DFT results

crystal, space group, method, cell volume per atom [Å³ per atom]
SrAlGaGe2, I-4m2, DFT (PBEsol), 21.5